zinc-blende indium arsenide, boron interstitial, net charge +1 e; r2SCAN; dNN(B–As) 1.84 Å; dNN(B–In) 2.26 Å; B–In distance (2nd to 4th nearest In atoms) 3.22 Å